DFT results

crystal  space group  functional  result
Tm2Te4O11  C2/c  r2SCAN  number of 2p electrons per oxygen atom in filled states 5.0; O 2p-band center vs. VBM (occupied states) -2.70 eV
La2Pd5Ge  I4mm  r2SCAN  number of 4s electrons per germanium atom in filled states 1.4; centroid of the occupied Ge 4s PDOS (EF = 0) -8.84 eV; number of 4p electrons per germanium atom in filled states 3.0; centroid of the occupied Ge 4p PDOS (EF = 0) -2.69 eV
Pd12Pt6Sn  R-3  r2SCAN  number of 4d electrons per palladium atom in filled states 9.3; centroid of the occupied Pd 4d PDOS (EF = 0) -2.71 eV; number of 5d electrons per platinum atom in filled states 8.9; centroid of the occupied Pt 5d PDOS (EF = 0) -3.02 eV; number of 5s electrons per tin atom in filled states 1.3; centroid of the occupied Sn 5s PDOS (EF = 0) -8.38 eV
Rb3Mg2PuCl9  P-3m1  r2SCAN+U  number of 3p electrons per chlorine atom in filled states 5.7; Cl 3p-band center vs. VBM (occupied states) -5.92 eV
Fe2Pd3Pt2  Cmmm  r2SCAN  number of 3d electrons per iron atom in filled states 6.5; centroid of the occupied Fe 3d PDOS (EF = 0) -3.49 eV; number of 4d electrons per palladium atom in filled states 9.3; centroid of the occupied Pd 4d PDOS (EF = 0) -2.79 eV; number of 5d electrons per platinum atom in filled states 9.0; centroid of the occupied Pt 5d PDOS (EF = 0) -3.43 eV
TmAuGe  P63mc  r2SCAN  number of 4p electrons per germanium atom in filled states 3.2; centroid of the occupied Ge 4p PDOS (EF = 0) -3.90 eV
Cs2Dy2US6  C2/m  r2SCAN+rVV10  number of 3p electrons per sulfur atom in filled states 4.8; S 3p-band center vs. VBM (occupied states) -2.66 eV
K2Pt(NO2)4Cl2  P21/c  r2SCAN  number of 3p electrons per chlorine atom in filled states 5.5; Cl 3p-band center vs. VBM (occupied states) -1.78 eV; number of 2p electrons per oxygen atom in filled states 4.4; O 2p-band center vs. VBM (occupied states) -3.66 eV
TcC5O5Br  Pnma  r2SCAN+rVV10  number of 4d electrons per technetium atom in filled states 6.0; Tc 4d-band center vs. VBM (occupied states) -2.75 eV; number of 2p electrons per carbon atom in filled states 2.1; C 2p-band center vs. VBM (occupied states) -6.09 eV; number of 2p electrons per oxygen atom in filled states 4.3; O 2p-band center vs. VBM (occupied states) -6.54 eV
Co2O(AsO4)  Pnnm  r2SCAN+U  number of 2p electrons per oxygen atom in filled states 5.0; O 2p-band center vs. VBM (occupied states) -4.02 eV
Ti5Ga2Ge  I4/mcm  r2SCAN  number of 3d electrons per titanium atom in filled states 2.9; centroid of the occupied Ti 3d PDOS (EF = 0) -1.48 eV; number of 4s electrons per gallium atom in filled states 1.2; centroid of the occupied Ga 4s PDOS (EF = 0) -6.83 eV; number of 4p electrons per gallium atom in filled states 2.6; centroid of the occupied Ga 4p PDOS (EF = 0) -2.56 eV
Ca2Cu5Au12  R-3m  r2SCAN  number of 3d electrons per copper atom in filled states 9.8; centroid of the occupied Cu 3d PDOS (EF = 0) -2.55 eV; number of 5d electrons per gold atom in filled states 9.8; centroid of the occupied Au 5d PDOS (EF = 0) -4.67 eV